At the HSE06 level, Hg3SnPb2As3Sb3 (Cm) shows a theoretical band gap of 0.00 eV.
According to vdW-DF2, Mn2Fe3Co2Pt (C2/m) has a theoretical band gap of 0.00 eV.
According to HSE06, In3Al3P5Sb (P3m1) (-3% biaxial strain in the (10-10) plane) has a theoretical band gap of 0.00 eV.
At the vdW-DF3-opt1 level, the scandium indium gallium nitride ScIn₂Ga₂N₅ (R3m) shows a theoretical band gap of 0.55 eV.
According to LDA, Zn3Hg3S4Te2 (P3m1) has a theoretical band gap of 0.00 eV.
According to r²SCAN, AuPbTeF (P4/nmm) has a theoretical band gap of 0.62 eV.
At the optB88-vdW level, NbF5 (P4/n) shows a theoretical band gap of 4.58 eV.
At the B3LYP level, willemite-type Zn₂GeO₄ shows a theoretical band gap of 4.18 eV. In the lab, Zn2GeO4 (R-3) shows a band gap of 4.68 eV.